{"formula": "bare Ni(100) surface", "case": "etch step XeF2(g) → F (on 2 Ni) + XeF (on 2 Ni) (XeF2 breaking its Xe-F bond), 0.96 nm² cell", "xc": "rev-vdW-DF2//r²SCAN+rVV10", "remark": "not checked against measurements", "reaction energy (from the separated reactants to the product) [eV]": -2.39}
{"formula": "rutile (O2Ti)", "case": "iridium substituting for titanium, charge +2, spin 3/2, about D2h symmetry, nucleus: O with 1 Ir at 1.90 Å and 2 Ti at 2.06 Å, 1.9 Å from the atom with the most spin, mean of 4 alike", "xc": "r²SCAN on HSE06 geometries", "quadrupole coupling eQVzz/h of ¹⁷O [MHz]": -3.69, "net spin on the atom (in its Voronoi cell) [electrons]": 0.261}
{"formula": "cubic diamond (C)", "case": "boron interstitial, net spin 0 μB at charge +1 and 1 μB at charge 0, in a metastable form at charge +1", "xc": "DD-r²SCAN + one-dimensional multiphonon theory with HSE06 coupling", "remark": "other routes probably dominate; such values missed their lab check badly, and real capture can be far faster", "direct multiphonon capture cross-section at 300 K (hole capture at charge 0) [cm²]": 4.4e-23}
{"formula": "clean GaN(10-10)", "case": "ordered monolayer of the phosphonic acid C8H19O3P (R-PO(OH)2 → RPO3H* + H*, R = octyl, H* on a surface anion), 4.06 molecules per nm², 2 per cell", "xc": "optB88-vdW on rev-vdW-DF2 geometries", "remark": "not checked against measurements; protons moved, so the layer isn't quite the equation's product", "reaction energy per molecule (from the uncoated surface and the gas, negative if favourable) [eV]": -5.29}
{"formula": "RhCl(CO)2* dissociation into RhCl(CO)* and CO* on B-precovered Rh(211) (10.3 B/nm²)", "case": "1.07 nm² cell", "xc": "RPBE//rev-vdW-DF2", "remark": "it may split as it lands", "activation barrier from the adsorbed reactant [eV]": 0.21}
{"formula": "amorphous Ga-Zn oxide (Ga:Zn = 2:1)", "case": "Ga atom (bonded to 4 O; 3.73 Å from the defect) at an O vacancy with one H 3.6 Å away (charge -1; as H on metal; the missing O was bonded to 2 Ga and 1 Zn; the metals nearest to the vacant site are Ga at 1.5 Å, Ga at 1.6 Å, Zn at 2.1 Å, Ga at 3.2 Å and Ga at 3.2 Å)", "xc": "LAK on r²SCAN geometries", "remark": "such values missed their lab check; a learned potential made the glass; metals trap two of the electrons; includes a lasting rearrangement of the glass", "quadrupole coupling C_Q of ⁷¹Ga [MHz]": -14.7}
{"formula": "EtOH adsorbed on hydroxylated α-Al2O3(0001), with 5.1 terminal OH and 5.1 bridging OH per nm²", "case": "coverage 0.73 per nm², intact", "xc": "r²SCAN+rVV10", "remark": "a bond of the surface opens", "net Bader charge on the adsorbate [e]": -0.01, "vacuum level shift on adsorption [eV]": -1.09}
{"formula": "interstitially incorporated H close to where an amorphous HfO2 film meets a single layer of WS2", "case": "0.4 Å into the monolayer WS2 from interface 1, bonded to 1 O at charge +1, bonded to 1 Hf at charge -1", "xc": "TASK", "remark": "one site in one model; one charge is only metastable; its depth differs with its charge; the same calculation in HSE06 missed its lab check", "transition level above valence band of monolayer WS2 (+1/-1) [eV]": 2.24}
{"formula": "amorphous HfO2 surface at a coverage of 6.7 OH per nm²", "case": "F atom (bonded to 2 Hf of the surface) of reacted ClF3 (split into ClF (with no bond to the surface) and 2 × F (on Hf)), coverage 0.84 per nm²", "xc": "HSE06 ΔSCF on r²SCAN+rVV10 geometries", "remark": "not checked against measurements; one small patch, and a learned potential made the glass; other products may be lower", "core-level F 1s binding-energy shift (relative to F bonded to Cl in gaseous ClF3, a mean over 3 such atoms) [eV]": -4.27}
{"formula": "initially clean ZrN(100) with 4.8 nm⁻² N exchanged for O", "case": "removal of one surface atom as ZrO2(g), 0.84 nm² cell", "xc": "RPBE//r²SCAN+rVV10", "remark": "not checked against measurements; an upper bound; r2SCAN+rVV10's magnetism here may be an artefact", "removal energy (at the easiest site found, with any ligands taken from the surface) [eV]": 7.86}
{"formula": "ordered Hf0.5Zr0.5O2", "sg": "Pc, no. 7", "case": "aluminum substituting for hafnium neighboring lanthanum substituting for hafnium, polar orthorhombic phase, Hf and Zr in alternate (001) planes, charge -2", "xc": "r2SCAN meta-GGA", "remark": "such values missed their lab check", "initial-state O 1s binding-energy shift from the perfect crystal (one atom 4.0 Å from the defect's centre, the higher in value of 2 sorts there) [eV]": -0.48, "initial-state O 1s binding-energy shift from the perfect crystal (one atom 4.1 Å from the defect's centre) [eV]": -0.53}
{"formula": "reaction HCl* → Cl* + H* on Si-terminated PtSi(011) (axes b < a < c) precovered with 10.1 Si per nm²", "case": "1.58 nm² cell", "xc": "rev-vdW-DF2", "remark": "not checked against measurements", "reaction energy (each species adsorbed separately) [eV]": -1.57}
{"formula": "amorphous In-Zn oxide (In:Zn = 2:1)", "case": "O atom (neighbours In at 2.13 Å (which has 6 O), In at 2.13 Å (4 O), In at 2.17 Å (5 O), In at 2.39 Å (6 O); 2.36 Å from the defect) at an O vacancy (charge 0; the missing O was bonded to 3 In; nearest metals In at 1.6 Å, In at 2.0 Å, In at 2.1 Å, Zn at 3.6 Å and Zn at 3.6 Å)", "xc": "r²SCAN ΔSCF", "remark": "not checked against measurements; a learned potential made the glass", "core-level O 1s binding-energy shift (relative to its element's mean in the defect-free film) [eV]": 0.05}
{"formula": "In2Te3 bilayer of the α-In2Se3 type, fourfold side down over fourfold side up, going from AcBbA BcCaB to AcBbA CaAbC stacking by sliding", "case": "sites lettered from the bottom, anions in capitals", "xc": "DFT-LDA", "remark": "not checked against measurements", "2D elastic constant C11 of one layer [N/m]": 58.1, "2D elastic constant C12 of one layer [N/m]": 25.3}
{"formula": "Si", "sg": "Fd-3m", "case": "Mo on Si's site at the 90° Shockley partial, Burgers vector 1/6⟨112⟩, line along ⟨110⟩, glide plane (111), core structure: glide set, with the double-period reconstruction, one defect per 15.4 Å of line", "xc": "r2SCAN meta-GGA", "distance from Mo to its nearest atom (in the bulk, charge 0) [Å]": 2.45, "Löwdin charge of Mo (in the bulk, charge 0) [e]": 0.42, "Hirshfeld moment of Mo (in the bulk, charge 0) [μB]": 1.62, "relaxation volume (in the bulk, charge 0) [Å³]": 5.9}
{"formula": "nitrided SiO2/4H-SiC (polar faces)", "case": "N atom (bonded to 1 H at 1.03 Å and 3 Si at 1.87 to 1.96 Å; bonded to the added H; 0.9 Å into the 4H-SiC from the interface at the C face (000-1) of 4H-SiC) at interstitial H (charge +1; 0.1 Å into the amorphous SiO2 from the interface at the C face (000-1) of 4H-SiC) in a stack", "xc": "PBEsol ΔSCF on HSE06 geometries", "remark": "atoms' shifts narrowly missed their lab check; one small model of the interface", "core-level N 1s binding-energy shift (relative to the same atom without the defect) [eV]": 2.45, "initial-state part of the N 1s shift (relative to the same atom without the defect) [eV]": 2.29, "final-state (screening) part of the N 1s shift (relative to the same atom without the defect) [eV]": 0.16}
{"formula": "silicon and cerium co-doped Hf0.5Zr0.5O2, antipolar orthorhombic phase (Pbca), at 6.25% and 6.25% of cation sites, respectively", "case": "stress-free, one quasi-random Hf14Zr14Si2Ce2O64 cell", "xc": "HSE06 on r²SCAN+rVV10 geometries", "remark": "not checked against measurements", "highest filled level relative to the polar Pca21 phase's (aligned at the anions) [eV]": 0.22, "lowest empty level relative to the polar Pca21 phase's (aligned at the anions) [eV]": -0.08}
{"formula": "wurtzite CdS (P63mc) with an Al-for-Cd substitution level of 2.78%, 5.5×10²⁰ per cm³", "case": "periodic array of neutral dopants, at the undoped r2SCAN+rVV10 lattice, no spin-orbit coupling", "xc": "TASK on r²SCAN geometries", "remark": "not checked against measurements", "Fermi level above the conduction band edge (undoped host with as many electrons in rigid bands) [eV]": 0.822, "density of states at the Fermi level (undoped host with as many electrons in rigid bands) [per eV per cm³]": 1.3e+21}
{"formula": "W(110), with half a layer of O in threefold hollows (2×1)", "case": "Cl atom (in Cl3Hf; bonded to Hf, and to 2 W of the surface) of the adsorbed product of the step HfCl4 → HfCl3* + Cl*, coverage 0.88 per nm²", "xc": "PBEsol ΔSCF on r²SCAN+rVV10 geometries", "remark": "its lab check passed, but had no case like this; the product may have lower forms", "core-level Cl 2p3/2 binding energy (from the Fermi level, calibrated to one measured line) [eV]": 199.00}
{"formula": "clean CoSi2(111) with the surface stacking sequence Si/Co/Si", "case": "surface Si atom (bonded to 3 Co and 2 Si, and to Si of the adsorbate; level with the adsorbate-free surface's top heavy atom) beside reacted SiBr4 (split into Br2Si (on Co and Si) and 2 × Br (on Co and Si)), coverage 0.91 per nm²", "xc": "r²SCAN ΔSCF on r²SCAN+rVV10 geometries", "remark": "its lab check passed, but had no case like this; other products may be lower", "core-level Si 2p3/2 binding energy (from the Fermi level, calibrated to one measured line) [eV]": 98.83, "core-level Si 2p3/2 binding-energy shift (relative to the substrate's own line) [eV]": -0.56, "initial-state part of the Si 2p3/2 shift (relative to the substrate's own line) [eV]": -0.43, "final-state (screening) part of the Si 2p3/2 shift (relative to the substrate's own line) [eV]": -0.13}
{"formula": "Ga-Zn-O in the amorphous phase (Ga:Zn at. ratio 5:1)", "case": "O atom (neighbours Ga at 1.83 Å (which has 4 O), Ga at 1.88 Å (4 O), Ga at 1.99 Å (6 O); 2.36 Å from the defect) at interstitial H (charge -1; as H on metal; nearest metals Zn at 1.6 Å, Ga at 1.7 Å, Ga at 3.0 Å, Ga at 3.1 Å and Ga at 3.6 Å)", "xc": "r2SCAN meta-GGA", "remark": "such values missed their lab check; a learned potential made the glass; usually not the lowest form at this charge", "quadrupole coupling C_Q of ¹⁷O [MHz]": 6.38, "field-gradient asymmetry η": 0.49}
{"formula": "tantalum nitride Ta4N5", "sg": "I4/m, no. 87", "case": "bound H–vacancy pair, with the vacancy on the Ta site,, H next to 1 N", "xc": "r2SCAN meta-GGA", "remark": "rough, from a coarse k-mesh", "relaxation volume [Å³]": 0.0}
{"formula": "bare Ru(0001) surface", "case": "band of the Si-H stretch of SiH bonded to three Ru (one mode per cell) at the reacting site after the step SiH3* → SiH2* + H* (earlier: SiH4 dissociates at its bond to H), 1.0 nm² cell", "xc": "rev-vdW-DF2", "remark": "such values missed their lab check in r2SCAN+rVV10; other bonds also changed, which the equation doesn't show; the product may have lower forms", "harmonic wavenumber [cm-1]": 2088}
{"formula": "hydroxylated α-cristobalite SiO2(101) (single silanols, 4.9 OH/nm²)", "case": "C atom (in C6H15HfN2; bonded to 3 H and N; one of 2 alike) of the adsorbed product of the step O-Hf(NEtMe)3* → O-Hf(NEtMe)(NMeCHMe)* + HNEtMe (earlier: Hf(NEtMe)4 binds at O-H and loses NEtMe as HNEtMe), coverage 0.61 per nm²", "xc": "PBEsol ΔSCF on r²SCAN+rVV10 geometries", "remark": "not checked against measurements; the product may have lower forms", "core-level C 1s binding-energy shift (relative to C bonded to 3 H and N in gaseous Hf(NEtMe)4, a mean over 4 such atoms) [eV]": -0.24}